First-principles data

Formula, Symmetry, System, Functional, Result
In4CuNi7, #187, -, DFT-LDA, electronic density of states near the Fermi level (within about 0.4 eV) 0.702 states/eV per atom
Nb6ON5, #139, -, r²SCAN, electronic density of states near the Fermi level (within about 0.4 eV) 0.548 states/eV per atom
BiY2Te, #227, -, WC, electronic density of states near the Fermi level (within about 0.4 eV) 0.429 states/eV per atom
TaNbPd6, P21/m, at 4 GPa, r²SCAN, electronic density of states near the Fermi level (within about 0.4 eV) 0.518 states/eV per atom
Cu9In4, P-43m, at 7.5 GPa, GGA-PBEsol, electronic density of states near the Fermi level (within about 0.4 eV) 0.181 states/eV per atom
GaAg2Mn, #123, -, GGA-PBEsol, electronic density of states near the Fermi level (within about 0.4 eV) 0.427 states/eV per atom; highest spin moment of any atom 3.477 μB
ordered PtSi0.5Sn0.5, #43, -, optB88-vdW, electronic density of states near the Fermi level (within about 0.4 eV) 0.396 states/eV per atom
TlOsI6, #166, -, HLE17, electronic density of states near the Fermi level (within about 0.4 eV) 0.600 states/eV per atom; highest spin moment of any atom 1.012 μB
Al2OTeCl2, Pmmn, at 1 GPa, r²SCAN, electronic density of states near the Fermi level (within about 0.4 eV) 0.124 states/eV per atom
In2Co, #180, at 7.5 GPa, HSE, electronic density of states near the Fermi level (within about 0.4 eV) 0.389 states/eV per atom
CoIrZr2, #166, -, PBEsol+SOC, electronic density of states near the Fermi level (within about 0.4 eV) 0.761 states/eV per atom; highest spin moment of any atom 1.120 μB; largest single-atom μ_orb (magnitude) 0.061 μB
VBaS2H, #123, -, GGA-PBEsol, electronic density of states near the Fermi level (within about 0.4 eV) 0.611 states/eV per atom; highest spin moment of any atom 1.381 μB
InPdV2Nb2, #35, uniaxial strain ε = -2.4% along [010], GGA-PBEsol, electronic density of states near the Fermi level (within about 0.4 eV) 0.824 states/eV per atom; E_strained − E_unstrained 6.586 meV per atom; uniaxial stress σ (positive in tension) -5.109 GPa
Al5Cu6Ta, #65, -, LDA (VWN), electronic density of states near the Fermi level (within about 0.4 eV) 0.394 states/eV per atom
BaVO3, Cmmm, -, r2SCAN+rVV10, electronic density of states near the Fermi level (within about 0.4 eV) 0.387 states/eV per atom
AlTa12Si5C6, #189, -, OFR2, electronic density of states near the Fermi level (within about 0.4 eV) 0.351 states/eV per atom
Pd2B, #58, at 4 GPa, r2SCAN-L, electronic density of states near the Fermi level (within about 0.4 eV) 0.262 states/eV per atom
MnZr5Sb3, #193, ferromagnetic order, MS-B86bl, electronic density of states near the Fermi level (within about 0.4 eV) 0.744 states/eV per atom; spin polarization ratio near the Fermi energy -14.86 %; highest spin moment of any atom 2.887 μB
W2Se, #12, -, OFR2, electronic density of states near the Fermi level (within about 0.4 eV) 0.591 states/eV per atom
MnHf6AsP, #174, ferromagnetic order, optPBE-vdW, electronic density of states near the Fermi level (within about 0.4 eV) 0.809 states/eV per atom; spin polarization ratio near the Fermi energy 0.08 %
Ag8NbMn3, #156, at 10 GPa, r²SCAN, electronic density of states near the Fermi level (within about 0.4 eV) 0.563 states/eV per atom; spin polarization ratio near the Fermi energy -33.70 %; highest spin moment of any atom 4.284 μB
La3Ni2C6, I4/mmm, -, AM05, electronic density of states near the Fermi level (within about 0.4 eV) 0.705 states/eV per atom
IrCo7Ti8, #139, at 8 GPa, r²SCAN, electronic density of states near the Fermi level (within about 0.4 eV) 0.648 states/eV per atom; spin polarization ratio near the Fermi energy 65.48 %; highest spin moment of any atom 1.420 μB
Al6Co5, #71, -, r²SCAN, electronic density of states near the Fermi level (within about 0.4 eV) 0.396 states/eV per atom; polycrystalline shear modulus in the Voigt-Reuss-Hill approximation 115.9 GPa; VRH Young's modulus 284.7 GPa; Poisson's ratio νH in the Hill approximation 0.228; isotropic aggregate VP 7.611 km/s; transverse sound velocity vt of the polycrystalline aggregate 4.517 km/s
Cu6Co3TiZr2, #65, -, MS-PBEl, electronic density of states near the Fermi level (within about 0.4 eV) 0.387 states/eV per atom
Sn4Mo3ReW4, #38, (100) in-plane biaxial strain of +1.5%, DFT-LDA, electronic density of states near the Fermi level (within about 0.4 eV) 0.448 states/eV per atom
CrSnO2, P63/mmc, spins up-down-up-down, HSE, electronic density of states near the Fermi level (within about 0.4 eV) 0.073 states/eV per atom; highest spin moment of any atom 2.911 μB; energy relative to the ferromagnetically initialized state 0.435 meV per Cr atom
HfWO4, P4/nmm, +2% biaxial strain in the (001) plane, r²SCAN, electronic density of states near the Fermi level (within about 0.4 eV) 0.639 states/eV per atom; E_strained − E_unstrained 16.79 meV per atom; mean biaxial stress (tension positive) 13.41 GPa
Au2Co2TeO6, C2/m, +4.5% biaxial strain in the (010) plane, MS2, electronic density of states near the Fermi level (within about 0.4 eV) 0.056 states/eV per atom; spin polarization ratio near the Fermi energy 28.64 %; highest spin moment of any atom 2.675 μB
ordered LaFeSi0.5Ge1.5, #1, -, HSE, electronic density of states near the Fermi level (within about 0.4 eV) 0.361 states/eV per atom
Bi5Sc10Sb3Te2, #38, -, GGA-PBEsol, electronic density of states near the Fermi level (within about 0.4 eV) 0.333 states/eV per atom
PbZnPt3Sb, #1, -, vdW-DF2, electronic density of states near the Fermi level (within about 0.4 eV) 0.373 states/eV per atom